Calculated properties

| crystal | case | functional | length of the newly formed Si-F bond in the product [Å] |
|---|---|---|---|
| silylated alpha-cristobalite SiO$_2$ (101) surface, 2.4 O-SiMe3 and 2.4 OH per square nanometer | etch step (*O)Si(CH3)3 + HF(g) + MeOH(g) → (*O)SiF(CH3)2 + CH3OH(g) + CH4(g) (HF replacing CH3, with MeOH as the proton's relay), lateral cell area of 1.63 nm² | r²SCAN+rVV10 | 1.60 |